DFT results

nickel antimonide sulfide (Pmn21) by r2SCAN → bare plasma frequency ωpl 3.37 eV, vF,rms 4.25 ×10⁵ m/s, electrical resistivity times electron MFP 19.9 ×10⁻¹⁶ Ω m², minimum plasma energy ħω_p 2.83 eV, maximum plasma frequency 3.68 eV, figure of merit ρλ along the optimal transport axis 17.4 ×10⁻¹⁶ Ω m²
TiNbSnC (titanium niobium tin carbide) (P-3m1) by r2SCAN → bare plasma frequency ωpl 4.64 eV, vF,rms 5.32 ×10⁵ m/s, electrical resistivity times electron MFP 13.1 ×10⁻¹⁶ Ω m², minimum plasma energy ħω_p 2.37 eV, maximum plasma frequency 5.43 eV, figure of merit ρλ along the optimal transport axis 9.64 ×10⁻¹⁶ Ω m²
Y2RhAu3Al4 (P-4m2) by r2SCAN → bare plasma frequency ωpl 4.35 eV, vF,rms 4.77 ×10⁵ m/s, electrical resistivity times electron MFP 13.6 ×10⁻¹⁶ Ω m², minimum plasma energy ħω_p 3.20 eV, maximum plasma frequency 4.82 eV, figure of merit ρλ along the optimal transport axis 10.8 ×10⁻¹⁶ Ω m²
ordered YCu2In0.5Ga1.5 (P-4m2) by r2SCAN → bare plasma frequency ωpl 5.70 eV, vF,rms 7.00 ×10⁵ m/s, electrical resistivity times electron MFP 11.3 ×10⁻¹⁶ Ω m², minimum plasma energy ħω_p 5.23 eV, maximum plasma frequency 5.92 eV, figure of merit ρλ along the optimal transport axis 10.2 ×10⁻¹⁶ Ω m²
Ca3Au8Si3 (calcium gold silicide) (C2/m) by r2SCAN → bare plasma frequency ωpl 4.20 eV, vF,rms 6.03 ×10⁵ m/s, electrical resistivity times electron MFP 17.7 ×10⁻¹⁶ Ω m², minimum plasma energy ħω_p 3.38 eV, maximum plasma frequency 4.85 eV, figure of merit ρλ along the optimal transport axis 13.3 ×10⁻¹⁶ Ω m²
Ba3Pt7Ag2 (R-3m) by r2SCAN → bare plasma frequency ωpl 2.68 eV, vF,rms 3.72 ×10⁵ m/s, electrical resistivity times electron MFP 27.8 ×10⁻¹⁶ Ω m², minimum plasma energy ħω_p 1.91 eV, maximum plasma frequency 2.99 eV, figure of merit ρλ along the optimal transport axis 23.3 ×10⁻¹⁶ Ω m²
Cu-Au-Ga compound Cu4Au3Ga (Immm) by r2SCAN → bare plasma frequency ωpl 6.35 eV, vF,rms 9.64 ×10⁵ m/s, electrical resistivity times electron MFP 12.2 ×10⁻¹⁶ Ω m², minimum plasma energy ħω_p 5.44 eV, maximum plasma frequency 6.92 eV, figure of merit ρλ along the optimal transport axis 10.6 ×10⁻¹⁶ Ω m²
Sr-Rh-Ag-Au compound Sr8RhAgAu2 (P2/m) by r2SCAN → bare plasma frequency ωpl 2.35 eV, vF,rms 3.75 ×10⁵ m/s, electrical resistivity times electron MFP 36.7 ×10⁻¹⁶ Ω m², minimum plasma energy ħω_p 2.10 eV, maximum plasma frequency 2.61 eV, figure of merit ρλ along the optimal transport axis 31.0 ×10⁻¹⁶ Ω m²
Hf-W-Fe compound HfW3Fe8 (P3m1) by r2SCAN → bare plasma frequency ωpl 2.21 eV, vF,rms 1.64 ×10⁵ m/s, electrical resistivity times electron MFP 20.0 ×10⁻¹⁶ Ω m², minimum plasma energy ħω_p 1.99 eV, maximum plasma frequency 2.31 eV, figure of merit ρλ along the optimal transport axis 18.4 ×10⁻¹⁶ Ω m²
Sr2Ag3ZnIn4 (P-4m2) by r2SCAN → bare plasma frequency ωpl 5.25 eV, vF,rms 7.79 ×10⁵ m/s, electrical resistivity times electron MFP 14.4 ×10⁻¹⁶ Ω m², minimum plasma energy ħω_p 3.94 eV, maximum plasma frequency 5.79 eV, figure of merit ρλ along the optimal transport axis 11.7 ×10⁻¹⁶ Ω m²
TiNbPd (P-3m1) by r2SCAN → bare plasma frequency ωpl 4.27 eV, vF,rms 3.61 ×10⁵ m/s, electrical resistivity times electron MFP 10.9 ×10⁻¹⁶ Ω m², minimum plasma energy ħω_p 3.69 eV, maximum plasma frequency 5.23 eV, figure of merit ρλ along the optimal transport axis 7.67 ×10⁻¹⁶ Ω m²
YbPb2P2 (R-3m) by r2SCAN+rVV10 → bare plasma frequency ωpl 1.29 eV, vF,rms 3.55 ×10⁵ m/s, electrical resistivity times electron MFP 110 ×10⁻¹⁶ Ω m², minimum plasma energy ħω_p 1.15 eV, maximum plasma frequency 1.35 eV, figure of merit ρλ along the optimal transport axis 102 ×10⁻¹⁶ Ω m²
RbBeCrTe3 (Cmcm) by r2SCAN+rVV10 → bare plasma frequency ωpl 1.19 eV, vF,rms 3.31 ×10⁵ m/s, electrical resistivity times electron MFP 124 ×10⁻¹⁶ Ω m², minimum plasma energy ħω_p 0.16 eV, maximum plasma frequency 1.56 eV, figure of merit ρλ along the optimal transport axis 70.3 ×10⁻¹⁶ Ω m²
Pd-Pt-Ga compound Pd2Pt5Ga (Pbam) by r2SCAN → bare plasma frequency ωpl 3.57 eV, vF,rms 2.65 ×10⁵ m/s, electrical resistivity times electron MFP 12.5 ×10⁻¹⁶ Ω m², minimum plasma energy ħω_p 2.87 eV, maximum plasma frequency 4.10 eV, figure of merit ρλ along the optimal transport axis 10.5 ×10⁻¹⁶ Ω m²
Ti2ZnO (Cmcm) by r2SCAN → bare plasma frequency ωpl 2.32 eV, vF,rms 2.30 ×10⁵ m/s, electrical resistivity times electron MFP 22.6 ×10⁻¹⁶ Ω m², minimum plasma energy ħω_p 1.09 eV, maximum plasma frequency 2.77 eV, figure of merit ρλ along the optimal transport axis 15.0 ×10⁻¹⁶ Ω m²
Li4MgPt2In (P-4m2) by r2SCAN → bare plasma frequency ωpl 5.59 eV, vF,rms 7.73 ×10⁵ m/s, electrical resistivity times electron MFP 12.9 ×10⁻¹⁶ Ω m², minimum plasma energy ħω_p 4.92 eV, maximum plasma frequency 5.90 eV, figure of merit ρλ along the optimal transport axis 11.6 ×10⁻¹⁶ Ω m²
Zr-Co-Zn compound Zr5CoZn4 (P4/mmm) by r2SCAN → bare plasma frequency ωpl 2.35 eV, vF,rms 2.90 ×10⁵ m/s, electrical resistivity times electron MFP 27.6 ×10⁻¹⁶ Ω m², minimum plasma energy ħω_p 1.77 eV, maximum plasma frequency 2.60 eV, figure of merit ρλ along the optimal transport axis 22.9 ×10⁻¹⁶ Ω m²
Rh-Hf-Al compound Rh2HfAl (I4/mmm) by r2SCAN → bare plasma frequency ωpl 4.82 eV, vF,rms 7.08 ×10⁵ m/s, electrical resistivity times electron MFP 15.3 ×10⁻¹⁶ Ω m², minimum plasma energy ħω_p 2.05 eV, maximum plasma frequency 7.83 eV, figure of merit ρλ along the optimal transport axis 5.99 ×10⁻¹⁶ Ω m²
Ta4V2Si5 (tantalum vanadium silicide) (Ibam) by r2SCAN → bare plasma frequency ωpl 2.82 eV, vF,rms 2.81 ×10⁵ m/s, electrical resistivity times electron MFP 19.1 ×10⁻¹⁶ Ω m², minimum plasma energy ħω_p 2.21 eV, maximum plasma frequency 3.28 eV, figure of merit ρλ along the optimal transport axis 14.8 ×10⁻¹⁶ Ω m²
ScZrAl2 (Pmmm) by r2SCAN → bare plasma frequency ωpl 3.58 eV, vF,rms 3.77 ×10⁵ m/s, electrical resistivity times electron MFP 15.7 ×10⁻¹⁶ Ω m², minimum plasma energy ħω_p 3.50 eV, maximum plasma frequency 3.63 eV, figure of merit ρλ along the optimal transport axis 14.8 ×10⁻¹⁶ Ω m²
Y-Pd-Ga compound Y4Pd12Ga (Im-3m) by r2SCAN → bare plasma frequency ωpl 3.27 eV, vF,rms 7.67 ×10⁵ m/s, electrical resistivity times electron MFP 35.8 ×10⁻¹⁶ Ω m²
LaRu2Ge2B (P4/mmm) by r2SCAN → bare plasma frequency ωpl 3.96 eV, vF,rms 4.90 ×10⁵ m/s, electrical resistivity times electron MFP 16.6 ×10⁻¹⁶ Ω m², minimum plasma energy ħω_p 3.50 eV, maximum plasma frequency 4.74 eV, figure of merit ρλ along the optimal transport axis 12.4 ×10⁻¹⁶ Ω m²
Hf5NiSn3 (P63/mcm) by r2SCAN → bare plasma frequency ωpl 2.96 eV, vF,rms 2.91 ×10⁵ m/s, electrical resistivity times electron MFP 17.8 ×10⁻¹⁶ Ω m², minimum plasma energy ħω_p 2.16 eV, maximum plasma frequency 4.12 eV, figure of merit ρλ along the optimal transport axis 10.2 ×10⁻¹⁶ Ω m²
Cu2Al (Cmcm) by r2SCAN → bare plasma frequency ωpl 7.74 eV, vF,rms 11.1 ×10⁵ m/s, electrical resistivity times electron MFP 9.32 ×10⁻¹⁶ Ω m², minimum plasma energy ħω_p 7.32 eV, maximum plasma frequency 8.27 eV, figure of merit ρλ along the optimal transport axis 8.29 ×10⁻¹⁶ Ω m²
AuSnNb2S4 (gold tin niobium sulfide) (P-3m1) by r2SCAN → bare plasma frequency ωpl 3.39 eV, vF,rms 6.24 ×10⁵ m/s, electrical resistivity times electron MFP 32.1 ×10⁻¹⁶ Ω m², minimum plasma energy ħω_p 1.64 eV, maximum plasma frequency 3.99 eV, figure of merit ρλ along the optimal transport axis 24.2 ×10⁻¹⁶ Ω m²
Ni-Pt compound Ni4Pt5 (C2/m) by r2SCAN → bare plasma frequency ωpl 4.91 eV, vF,rms 3.41 ×10⁵ m/s, electrical resistivity times electron MFP 8.68 ×10⁻¹⁶ Ω m², minimum plasma energy ħω_p 4.53 eV, maximum plasma frequency 5.37 eV, figure of merit ρλ along the optimal transport axis 7.52 ×10⁻¹⁶ Ω m²
CaRh2Zn9 (I41/amd) by r2SCAN → bare plasma frequency ωpl 3.67 eV, vF,rms 4.37 ×10⁵ m/s, electrical resistivity times electron MFP 17.8 ×10⁻¹⁶ Ω m², minimum plasma energy ħω_p 3.56 eV, maximum plasma frequency 3.89 eV, figure of merit ρλ along the optimal transport axis 16.6 ×10⁻¹⁶ Ω m²
La-Zn-Ga compound La2ZnGa (P4/mmm) by r2SCAN → bare plasma frequency ωpl 3.17 eV, vF,rms 2.86 ×10⁵ m/s, electrical resistivity times electron MFP 16.0 ×10⁻¹⁶ Ω m², minimum plasma energy ħω_p 2.88 eV, maximum plasma frequency 3.68 eV, figure of merit ρλ along the optimal transport axis 13.0 ×10⁻¹⁶ Ω m²
Ba5BiAt5 (C2/m) by r2SCAN+rVV10 → bare plasma frequency ωpl 2.43 eV, vF,rms 4.79 ×10⁵ m/s, electrical resistivity times electron MFP 41.1 ×10⁻¹⁶ Ω m², minimum plasma energy ħω_p 2.02 eV, maximum plasma frequency 2.93 eV, figure of merit ρλ along the optimal transport axis 29.8 ×10⁻¹⁶ Ω m²
ordered BaMg1.5Zn0.5Sn2 (P-4m2) by r2SCAN → bare plasma frequency ωpl 4.36 eV, vF,rms 10.4 ×10⁵ m/s, electrical resistivity times electron MFP 31.0 ×10⁻¹⁶ Ω m², minimum plasma energy ħω_p 0.72 eV, maximum plasma frequency 5.32 eV, figure of merit ρλ along the optimal transport axis 21.2 ×10⁻¹⁶ Ω m²
Ti5Sn3B (titanium tin boride) (P63/mcm) by r2SCAN → bare plasma frequency ωpl 2.60 eV, vF,rms 2.46 ×10⁵ m/s, electrical resistivity times electron MFP 19.5 ×10⁻¹⁶ Ω m², minimum plasma energy ħω_p 1.73 eV, maximum plasma frequency 3.78 eV, figure of merit ρλ along the optimal transport axis 9.60 ×10⁻¹⁶ Ω m²
Y-Pd-Zn compound Y3Pd2Zn9 (Immm) by r2SCAN → bare plasma frequency ωpl 3.52 eV, vF,rms 4.07 ×10⁵ m/s, electrical resistivity times electron MFP 18.1 ×10⁻¹⁶ Ω m², minimum plasma energy ħω_p 2.69 eV, maximum plasma frequency 4.46 eV, figure of merit ρλ along the optimal transport axis 12.0 ×10⁻¹⁶ Ω m²